DFT results

Q: What does BEEF-vdW give for orthorhombic NbInSn [Cmcm, no. 63]?
A: The formation energy from the elements is 0.08 eV per atom.

Q: What does N12 give for monoclinic ordered InTa0.5Nb0.5O4 [P2, no. 3]?
A: The theoretical band gap E_g is 3.38 eV.